Calculated properties

Compound	Case	Method	Remark	Doping-induced shift of the lowest sublevel of the split valence band edge [eV]	Share of the valence-band-edge spectral weight in the lowest split level [%]	Doping-induced shift of the second-lowest sublevel of the split valence band edge [eV]	SW of the 2nd-lowest VBM sublevel [%]
substitutional Si_(1−x)Mg_x (Fd-3m, x = 3.12%, [Mg] = 1.5×10²¹ cm⁻³)	periodic array of neutral dopants, at the undoped r2SCAN lattice, no spin-orbit coupling	TASK on r2SCAN geometries	not checked against measurements; its carriers are neither clearly free nor bound; the valence band edge is ill-defined	-0.725	29	0.540	68